DFT results

Li4AgAlSn2 (C2/m, monoclinic)
functional: DFT-PBEsol
mean distance d_avg of the 15 nearest atoms from the Li site: 3.187 Å